Calculated properties

Q: What does r2SCAN give for Os3Al2Si3 in P-1?
A: The r2SCAN gap without the coupling is 0.68 eV.

Task: estimate the r2SCAN result for C10H20N2O6 in P21/c.
Answer: r2SCAN gap without the coupling 4.07 eV

Task: estimate the r2SCAN result for CsBeVO4 in Pnma.
Answer: r2SCAN gap without the coupling 3.66 eV

Task: estimate the r2SCAN result for CuAsO4 in C2/m.
Answer: r2SCAN gap without the coupling 0.83 eV

Q: What does r2SCAN give for La3ReO8 in Cmcm?
A: The r2SCAN gap without the coupling is 2.29 eV.

Q: What does r2SCAN give for Rb2MgGeTe4 in I-42m?
A: The r2SCAN gap without the coupling is 1.10 eV.

Q: What does r2SCAN give for K2SeCl4 in I4/mmm?
A: The r2SCAN gap without the coupling is 2.42 eV.

Q: What does r2SCAN give for SnSbO2Br in Cmcm?
A: The r2SCAN gap without the coupling is 1.80 eV.

Task: estimate the r2SCAN result for MgGa2GeO6 in C2/c.
Answer: r2SCAN gap without the coupling 2.97 eV

Task: estimate the r2SCAN result for RbY2CuS4 in Cmcm.
Answer: r2SCAN gap without the coupling 1.22 eV

Q: What does r2SCAN give for Tl2AgICl6 in C2/m?
A: The r2SCAN gap without the coupling is 1.07 eV.

Task: estimate the r2SCAN result for Rb2TlZnCl5 in I4/mcm.
Answer: r2SCAN gap without the coupling 4.55 eV

Q: What does r2SCAN give for Na4Mg(SCN)6 in P-31c?
A: The r2SCAN gap without the coupling is 4.90 eV.

Q: What does r2SCAN give for Na2CaPbF8 in Pmmm?
A: The r2SCAN gap without the coupling is 1.82 eV.

Q: What does r2SCAN give for K3Ag(SCN)4 in P21/c?
A: The r2SCAN gap without the coupling is 4.08 eV.

Task: estimate the r2SCAN result for ordered Cs0.5Rb0.5BH4 in P-3m1.
Answer: r2SCAN gap without the coupling 6.70 eV

Task: estimate the r2SCAN result for buetschliite (K2Ca(CO3)2).
Answer: r2SCAN gap without the coupling 5.14 eV

Task: estimate the r2SCAN result for Sn(CH3)2(SCN)2 in Pmmn.
Answer: r2SCAN gap without the coupling 4.20 eV

Q: What does r2SCAN give for C12H16Cl2N4O5 in P-1?
A: The r2SCAN gap without the coupling is 2.87 eV.

Q: What does r2SCAN give for Ag2Sc2SnS6 in C2/m?
A: The r2SCAN gap without the coupling is 0.91 eV.

Q: What does r2SCAN give for Ba8SrB6N12 in Pm-3m?
A: The r2SCAN gap without the coupling is 2.61 eV.

Task: estimate the r2SCAN result for ordered Cd0.5Zn0.5S in Pmn21.
Answer: r2SCAN gap without the coupling 1.98 eV

Task: estimate the r2SCAN result for KAg2SbS3 in P-1.
Answer: r2SCAN gap without the coupling 2.01 eV

Q: What does r2SCAN give for C12H19Cl3O3Si2 in P-1?
A: The r2SCAN gap without the coupling is 4.14 eV.

Task: estimate the r2SCAN result for NaVMoO6 in Cm.
Answer: r2SCAN gap without the coupling 3.14 eV

Q: What does r2SCAN give for NaWSbO6 in Imma?
A: The r2SCAN gap without the coupling is 3.37 eV.

Task: estimate the r2SCAN result for Cs3RbH4 in I4/mmm.
Answer: r2SCAN gap without the coupling 2.56 eV

Q: What does r2SCAN give for C12H12BrNO5 in P21?
A: The r2SCAN gap without the coupling is 2.45 eV.

Q: What does r2SCAN give for C8H8O6Zn in C2/c?
A: The r2SCAN gap without the coupling is 3.71 eV.

Q: What does r2SCAN give for Rb2PbIn2O6 in C2/m?
A: The r2SCAN gap without the coupling is 2.18 eV.

Q: What does r2SCAN give for Ba5Re3O15Cl in P63cm?
A: The r2SCAN gap without the coupling is 3.06 eV.

Q: What does r2SCAN give for C12H18IN in P21?
A: The r2SCAN gap without the coupling is 3.71 eV.